With optB88-vdW//rev-vdW-DF2, we obtain for Si2Cl6 adsorbed on the CH3-precovered, Si-terminated C54-TiSi2(111) surface (8.8 CH3/nm²) (1.36 nm² surface supercell) (remark: the same calculation in rev-vdW-DF2 missed its lab check on clean surfaces; the surface itself rearranges; may include a further rebuilding of the surface) an adsorption energy (negative values indicate binding) of -0.61 eV and a ΔΔE_ads vs. clean surface (positive = weaker binding) of 0.03 eV.
With optB88-vdW//rev-vdW-DF2, we obtain for Al(N(CH3)2)3 adsorbed on Al/Ni-terminated NiAl(110) precovered with 3.0 (Cp) per nm² (1.64 nm² cell) (remark: the same calculation in rev-vdW-DF2 missed its lab check on clean surfaces) an adsorption energy (negative values indicate binding) of -1.07 eV.
Calculations on surface-bound Al(N(CH3)2)3 on RuAl (110), Al/Ru-terminated with optB88-vdW//rev-vdW-DF2 (remark: the same calculation in rev-vdW-DF2 missed its lab check) yield an adsorption energy (negative values indicate binding) of -2.93 eV and a formation energy referenced to solid Al and gas-phase CH4, NH3 and H2 of 1.70 eV.
Calculations on AlH3(N(CH3)3) adsorbed on Al-terminated θ-CuAl2(001) precovered with 0.5 iPr-amd per nm² (1.83 nm² cell, iPr-amd: N,N'-diisopropylacetamidinate) with RPBE//rev-vdW-DF2 (remark: the same calculation in rev-vdW-DF2 missed its lab check on clean surfaces) yield an adsorption energy (negative values indicate binding) of -0.86 eV.
With optB88-vdW//rev-vdW-DF2, we obtain for MoH2(EtCp)2 adsorbed on Mo(110) precovered with 9.1 O per nm² (1.75 nm² surface supercell) (remark: the same calculation in rev-vdW-DF2 missed its lab check on clean surfaces; an adsorbate's ring lies on the surface, and has nearly left its metal) an adsorption energy (negative values indicate binding) of -3.38 eV.
With RPBE//rev-vdW-DF2, we obtain for CH3OH adsorbed on Ru(0001) with an O precoverage of 5.9 nm⁻² (1.02 nm² surface supercell) (remark: the same calculation in rev-vdW-DF2 missed its lab check on clean surfaces) an adsorption energy (negative values indicate binding) of -0.31 eV and a ΔΔE_ads vs. clean surface (positive = weaker binding) of -0.18 eV.
With RPBE//rev-vdW-DF2, we obtain for Si3H8 on the Si-terminated tetragonal WSi2(112) surface at an initial Br coverage of 6.4 atoms/nm² (1.24 nm² surface supercell) (remark: the same calculation in rev-vdW-DF2 missed its lab check on clean surfaces; the surface itself rearranges; the layer has a lower arrangement that the search missed) an adsorption energy (negative values indicate binding) of 0.32 eV and a ΔΔE_ads vs. clean surface (positive = weaker binding) of 0.04 eV.
With HSE06-D3//r2SCAN+rVV10, we obtain for EtOH adsorbed on fluorinated bixbyite Y2O3(111), with 9.3 F per nm² (coverage 0.52 per nm², intact) (remark: not checked against measurements; one of several forms of this termination) an E_ads (negative for stable adsorption) of -1.03 eV.
Calculations on C2H4 adsorbed on bare β-Si3N4(0001) (coverage 0.67 per nm², intact) with rev-vdW-DF2//r2SCAN+rVV10 (remark: not checked against measurements; the surface is metastable, as it has a lower form) yield an E_ads (negative for stable adsorption) of -2.58 eV.
Calculations on MoO2Br2 on the Si-terminated (110) surface of Mo3Si precovered with 17.7 Mo/nm² (1.35 nm² surface supercell) with RPBE//rev-vdW-DF2 (remark: the same calculation in rev-vdW-DF2 missed its lab check on clean surfaces; it may split as it lands) yield an adsorption energy (negative values indicate binding) of -5.72 eV.
Calculations on O3 adsorbed on a bare amorphous Al2O3 slab (0.90 intact molecules per nm²) with RPBE-D3//r2SCAN+rVV10 (remark: not checked against measurements; one small patch, and a learned potential made the glass) yield an E_ads (negative for stable adsorption) of -0.83 eV.
With rev-vdW-DF2//r2SCAN+rVV10, we obtain for WCl5 adsorbed on bare GaAs(110) (coverage 0.74 per nm², intact) (remark: the same calculation in r2SCAN+rVV10 missed its lab check) an E_ads (negative for stable adsorption) of -1.54 eV.
With r2SCAN+rVV10, we obtain for Zr(NMe2)4 adsorbed on Si(100)-(2×1), with one NH2 and one H on each dimer, and every NH2 on the same side of the row (0.85 intact molecules per nm²) (remark: not checked against measurements) an E_ads (negative for stable adsorption) of -0.96 eV.
With RPBE//rev-vdW-DF2, we obtain for H2O2 adsorbed on Ir(111) with an Cl precoverage of 7.8 nm⁻² (1.03 nm² surface supercell) (remark: the same calculation in rev-vdW-DF2 missed its lab check on clean surfaces; the layer rearranges into a higher form than its reference, and a lower one may exist; the search may have missed a lower arrangement of the layer) an adsorption energy (negative values indicate binding) of 0.26 eV and a ΔΔE_ads vs. clean surface (positive = weaker binding) of 0.33 eV.
Calculations on RhCl(PF3)2 on CO-precovered Rh(111) (7.6 CO/nm²) (1.57 nm² surface supercell) with r2SCAN+rVV10//rev-vdW-DF2 (remark: the same calculation in rev-vdW-DF2 missed its lab check on clean surfaces; the slab's lower magnetic state isn't used) yield an adsorption energy (negative values indicate binding) of -3.13 eV.
With HSE06-D3//r2SCAN+rVV10, we obtain for RuO4 on hydroxylated wurtzite ZnO(0001) (5.6 bridging OH/nm²) (0.92 intact molecules per nm²) (remark: not checked against measurements; the program warned about an electronic state; the gap nearly closes, so it's sensitive to the cell and method; the slab has an unscreened polarization field; a bond of the surface opens) an E_ads (negative for stable adsorption) of -0.58 eV.
With rev-vdW-DF2//r2SCAN+rVV10, we obtain for SiMe3(NHSiMe3) adsorbed on bare GaN(10-10) (coverage 0.55 per nm², intact) (remark: not checked against measurements; at best metastable, as a reacted form is lower in r2SCAN+rVV10) an E_ads (negative for stable adsorption) of -1.34 eV.
With RPBE-D3//r2SCAN+rVV10, we obtain for B2H6 adsorbed on fluorinated bixbyite In2O3(111), with 3.4 bridging F per nm² (coverage 0.56 per nm², intact) (remark: not checked against measurements; at best metastable, as a reacted form is lower in r2SCAN+rVV10) an E_ads (negative for stable adsorption) of -0.35 eV.
With rev-vdW-DF2//r2SCAN+rVV10, we obtain for N2 adsorbed on monolayer WS2 (freestanding) (0.72 intact molecules per nm²) (remark: not checked against measurements) an E_ads (negative for stable adsorption) of -0.09 eV.
With r2SCAN+rVV10, we obtain for HfCp(NMe2)3 adsorbed on hydroxylated β-Ga2O3(010), with 5.8 terminal OH and 5.8 bridging OH per nm² (0.73 intact molecules per nm²) (remark: not checked against measurements; at best metastable, as a reacted form is lower in r2SCAN+rVV10) an E_ads (negative for stable adsorption) of -1.27 eV.
With RPBE-D3//r2SCAN+rVV10, we obtain for EtOH adsorbed on α-cristobalite SiO2(101) with 4.9 Cl per nm² (0.61 intact molecules per nm²) (remark: not checked against measurements) an E_ads (negative for stable adsorption) of -0.33 eV.
Calculations on CoCp(CO)2 adsorbed on chlorinated rutile TiO2(110), with 2.6 terminal Cl and 2.6 bridging Cl per nm² (0.87 intact molecules per nm²) with r2SCAN+rVV10 (remark: not checked against measurements; depends on the slab's thickness) yield an E_ads (negative for stable adsorption) of -1.15 eV.
With RPBE//rev-vdW-DF2, we obtain for Co(acac)2 adsorbed on Co/Si-terminated CoSi(100) precovered with 5.1 CH3 per nm² (1.56 nm² cell, acac: acetylacetonate) (remark: the same calculation in rev-vdW-DF2 missed its lab check on clean surfaces) an adsorption energy (negative values indicate binding) of 0.32 eV.
Calculations on SiH2I2 on Si-terminated Mo5Si3(110) with RPBE//rev-vdW-DF2 (remark: the same calculation in rev-vdW-DF2 missed its lab check; some starts fell apart, so it may be short-lived) yield an adsorption energy (negative values indicate binding) of -0.53 eV and an energy of formation from HI(g), SiH4(g) and H2(g) of -1.75 eV.